First-principles data

Within r2SCAN ΔSCF on r2SCAN+rVV10 geometries, an O atom (in C4H10AlO; bonded to C and Al, and to 2 Mo of the surface) of reacted AlMe2(OiPr) (split into C4H10AlO (on Mo) and CH3 (on Mo)) on bare Mo(110) slab (surface concentration Γ = 0.89 nm⁻²) (remark: not checked against measurements; other products may be lower) is found to have a core-level O 1s binding-energy shift (relative to O bonded to C and Al in gaseous AlMe2(OiPr), after adding the adsorbate-free surface's work function) of -0.08 eV, an initial-state part of the O 1s shift (relative to O bonded to C and Al in gaseous AlMe2(OiPr), after adding the adsorbate-free surface's work function) of 2.83 eV and a final-state (screening) part of the O 1s shift (relative to O bonded to C and Al in gaseous AlMe2(OiPr), after adding the adsorbate-free surface's work function) of -2.91 eV.